Vac_{Rh}^0 in NaCa2Mg8Rh4 (I4/mmm, #139) was studied in r2SCAN meta-GGA, where its change of the net moment by a vacancy equals 0.39 μB. Within r2SCAN+rVV10, Vac_{Se}^0 in Ba2HgSe2 (P4_2/mcm, #132) is found to have a change of the net moment by a vacancy of 1.19 μB. Within r2SCAN meta-GGA, Vac_{N}^0 in beta-Ca3N2 (remark: unsure) is found to have a change of the net moment by a vacancy of 0.00 μB. Vac_{O}^0 in Li2Ga2W3TeO16 (P2, #3) was studied in r2SCAN meta-GGA, where its change of the net moment by a vacancy equals 0.00 μB.